Formula & Space group & System & Method & Remark & Formation energy [eV] \\
\hline
ZnCd3O4 & P-43m & neutral Cd vacancy, 32-atom cell, from the pure elements & DFT-PBE & - & 4.6 \\
W3MoS8 & Pmm2 & neutral S-on-W antisite (site 1 of 3), 24-atom cell, from the pure elements & DFT (LDA) & doubtful: it includes the strain energy of another functional's geometry & 5.5 \\
Mg$_{14}$SiBi & #38 & neutral Mg vacancy defect (Vac$_\text{Mg}$) (site 1 of 7), 32-atom supercell, referenced to the pure elements & MACE-MPA-0 (machine-learned potential) & - & 0.8 \\
TiSnS$_4$ & #164 & neutral S vacancy defect (Vac$_\text{S}$) (next to 3 Ti), 24-atom supercell, referenced to the pure elements & PBE+D3(BJ) & - & 2.6 \\
Na3TaS4 & P-43m & neutral S vacancy, 32-atom cell, from the pure elements & DFT-r2SCAN & - & 4.1 \\
ordered Si$_{0.5}$Ge$_{0.5}$C & #115 & neutral C vacancy defect (Vac$_\text{C}$) (next to 4 Si), 32-atom supercell, referenced to the pure elements & r²SCAN+D3(BJ) & doubtful: it includes the strain energy of another functional's geometry & 4.9 \\
NbSiC$_2$ & #186 & neutral Si antisite on the Nb site (Si$_\text{Nb}$), 32-atom supercell, referenced to the pure elements & BLYP & doubtful: it includes the strain energy of another functional's geometry & -0.1 \\
L12 ScPt3 & Pm-3m & neutral N interstitial, 32-atom cell, Pt-rich & MACE-MPA-0 (machine-learned potential) & - & 2.2 \\
Al$_3$Sn & #139 & neutral Al vacancy defect (Vac$_\text{Al}$) (site 2 of 2), in the aluminum-rich limit, using a cell of 32 atoms & DFT-PBE & doubtful: it includes the strain energy of another functional's geometry & -0.1 \\
AgCuPO$_4$ & #14 & neutral Ag vacancy defect (Vac$_\text{Ag}$), 28-atom supercell, referenced to the pure elements & DFT-PBEsol & - & 0.5 \\
NbWSe$_2$Te$_2$ & #187 & neutral Te antisite on the Se site (Te$_\text{Se}$), 24-atom supercell, referenced to the pure elements & rVV10 & - & 0.6 \\
CoCuSi$_4$ & #166 & neutral Cu vacancy defect (Vac$_\text{Cu}$), 24-atom supercell, referenced to the pure elements & PET-OMat-S (machine-learned potential) & - & 0.7 \\
PtPdSi & I-4m2 & neutral Pt-on-Si antisite, 24-atom cell, from the pure elements & LAK & doubtful: it includes the strain energy of another functional's geometry & 3.3 \\
ordered Ge$_{0.8}$Si$_{0.2}$ & #2 & neutral Si antisite on the Ge site (Si$_\text{Ge}$) (site 4 of 4), in the germanium-rich limit, using a cell of 30 atoms & BLYP & - & 0.0 \\
Na3LiAl4O8 & C2 & neutral O vacancy (site 3 of 4), 32-atom cell, from the pure elements & MACE-MPA-0 (machine-learned potential) & - & 6.6 \\
W$_2$B & #140 & neutral H interstitial (H$_\text{i}$), 24-atom supercell at -2% equibiaxial strain parallel to (001), B-rich growth conditions & DFT-r2SCAN & - & 0.9 \\
Ti3HfCN3 & P4/mmm & neutral N vacancy (next to 6 Ti), 32-atom cell, from the pure elements & PET-OMAD-S (machine-learned potential) & - & 2.9 \\
LiHS & Pmc21 & neutral S vacancy (site 2 of 2), 24-atom cell, from the pure elements & DFT-PBE & doubtful: it includes the strain energy of another functional's geometry & 2.2 \\
In5P4As & Cm & neutral In vacancy (site 4 of 5), 30-atom cell, from the pure elements & DFT-PBEsol & - & 4.2 \\
Ga$_2$AlPAs$_2$ & #156 & neutral As antisite on the Ga site (As$_\text{Ga}$) (next to 4 As), 24-atom supercell, referenced to the pure elements & PBEsol+D3(BJ) & doubtful: it includes the strain energy of another functional's geometry & 2.0 \\
MgAlInTiN4 & P3m1 & neutral N vacancy (next to 1 Al, 1 In and 3 Mg), 32-atom cell, from the pure elements & DFT-PBE & doubtful: it includes the strain energy of another functional's geometry & 1.8 \\
Be$_3$ZnO$_4$ & #121 & neutral Zn antisite on the Be site (Zn$_\text{Be}$) (site 2 of 2), in-plane strain: +0.5% biaxial, plane: (001), cell size: 32 atoms, μ$_i$ = μ$_i$(pure element) & DFT-PBEsol & - & 3.0 \\
YPtGa$_3$ & #119 & neutral Ga vacancy defect (Vac$_\text{Ga}$) (4-fold site), 25-atom supercell, referenced to the pure elements & DFT-PBEsol & - & 0.5 \\
Sb$_2$Se$_2$Te & #160 & neutral Te vacancy defect (Vac$_\text{Te}$), in-plane strain: +3% biaxial, plane: (0001), cell size: 35 atoms, μ$_i$ = μ$_i$(pure element) & PBE+D3 & doubtful & 1.7 \\
B6P & R-3m & neutral P vacancy, 28-atom cell, P-rich & DFT-PBE & - & 6.3 \\
rhombohedral GaF$_3$ & - & neutral F vacancy defect (Vac$_\text{F}$), in the fluorine-rich limit, using a cell of 32 atoms & DFT-PBE & doubtful: it includes the strain energy of another functional's geometry & 5.2 \\
CdHg5Te6 & P31m & neutral Hg-on-Te antisite (site 2 of 3), 36-atom cell, from the pure elements & PW91 & doubtful: it includes the strain energy of another functional's geometry & 2.2 \\
TiV3O8 & Cm & neutral Ti-on-V antisite (6-fold site), 36-atom cell, from the pure elements & DFT-r2SCAN & doubtful: it includes the strain energy of another functional's geometry & -2.2 \\
ordered W$_{0.5}$Mo$_{0.5}$S$_2$ & #187 & neutral Mo vacancy defect (Vac$_\text{Mo}$), 24-atom supercell, referenced to the pure elements & rev-vdW-DF2 & - & 6.7 \\
CuPt-ordered In$_{0.5}$Ga$_{0.5}$As & - & neutral In vacancy defect (Vac$_\text{In}$), 28-atom supercell, referenced to the pure elements & DFT-PBEsol & - & 2.8 \\
TaNb2N3 & P-6m2 & neutral C interstitial, 24-atom cell, from the pure elements & DFT-PBE & doubtful: it includes the strain energy of another functional's geometry & 6.4 \\
ordered Ga$_{0.5}$In$_{0.5}$As$_{0.5}$Sb$_{0.5}$ & #160 & neutral In vacancy defect (Vac$_\text{In}$), 28-atom supercell, referenced to the pure elements & DFT-PBEsol & doubtful: it includes the strain energy of another functional's geometry & 3.3 \\